DFT results

1. BSb, sheet: PET-MAD-S 1.6+D3(BJ) (machine-learned potential) mean 2D Young's modulus 92.98 N/m
2. ZrSSe, sheet: r²SCAN mean 2D Young's modulus 72.54 N/m
3. Ge, free-standing 2D crystal: r²SCAN mean 2D Young's modulus 58.50 N/m
4. Ga1 Te1, free-standing 2D crystal: PBEsol mean 2D Young's modulus 59.35 N/m
5. Mo1 Se2, free-standing 2D crystal: SevenNet-0 (machine-learned potential) mean 2D Young's modulus 62.47 N/m
6. O2 Sn1 Zn1, free-standing 2D crystal: PBE mean 2D Young's modulus 23.86 N/m
7. Se1 Te1 W1, free-standing 2D crystal: LDA mean 2D Young's modulus 111.9 N/m
8. C, free-standing 2D crystal: SevenNet-l3i5 (machine-learned potential) mean 2D Young's modulus 328.9 N/m
9. Br2 Cd1, free-standing 2D crystal: r2SCAN+rVV10 mean 2D Young's modulus 28.04 N/m
10. S1 Se1 Sn1, free-standing 2D crystal: PBE mean 2D Young's modulus 60.40 N/m
11. ordered Hf0.5Ti0.5S2, free-standing 2D crystal: PET-OMat-S (machine-learned potential) mean 2D Young's modulus 75.27 N/m
12. Mo1 Te2, free-standing 2D crystal: PET-OMat-S (machine-learned potential) mean 2D Young's modulus 73.26 N/m
13. ordered W0.5Mo0.5S2, free-standing 2D crystal: GFN1-xTB (tight binding) mean 2D Young's modulus 95.44 N/m
14. ordered Sn0.5Ge0.5Te, free-standing 2D crystal: PET-OMAD-S (machine-learned potential) mean 2D Young's modulus 30.82 N/m
15. ordered MoS1.5Se0.5, free-standing 2D crystal: Stillinger-Weber (force field) mean 2D Young's modulus 96.77 N/m
16. NbS2, sheet: PET-MAD-S 1.6 (machine-learned potential) mean 2D Young's modulus 64.81 N/m
17. S2 Ta1, free-standing 2D crystal: PET-OMat-S (machine-learned potential) mean 2D Young's modulus 87.42 N/m
18. ordered In0.5Ga0.5Te, free-standing 2D crystal: LDA mean 2D Young's modulus 52.86 N/m
19. Se2 W1, free-standing 2D crystal: PET-OMAD-S (machine-learned potential) mean 2D Young's modulus 116.9 N/m
20. Mo1 S2, free-standing 2D crystal: GFN1-xTB (tight binding) mean 2D Young's modulus 78.86 N/m
21. InGaSe3, sheet: PET-OMat-S (machine-learned potential) mean 2D Young's modulus 65.68 N/m
22. ordered AlSe0.5S0.5, free-standing 2D crystal: PBE+D3(BJ) mean 2D Young's modulus 76.90 N/m
23. MoSeTe, sheet: PBEsol mean 2D Young's modulus 100.9 N/m
24. WTe2, sheet: PET-OMat-S (machine-learned potential) mean 2D Young's modulus 79.80 N/m
25. SnSeTe, sheet: r²SCAN mean 2D Young's modulus 26.52 N/m
26. WSTe, sheet: PBE mean 2D Young's modulus 112.0 N/m
27. Nb1 Re1 S4, free-standing 2D crystal: PET-OMat-S (machine-learned potential) mean 2D Young's modulus 112.6 N/m
28. Hf1 S2, free-standing 2D crystal: PBE mean 2D Young's modulus 78.07 N/m
29. Al2TeSe, sheet: PBEsol mean 2D Young's modulus 62.40 N/m
30. ZrSe2, sheet: MACE-MPA-0 (machine-learned potential) mean 2D Young's modulus 60.15 N/m
31. GeSSe, sheet: PBEsol (remark: doubtful) mean 2D Young's modulus 26.86 N/m
32. S2 Sn1 Zn1, free-standing 2D crystal: PET-MAD-S 1.6 (machine-learned potential) mean 2D Young's modulus 66.02 N/m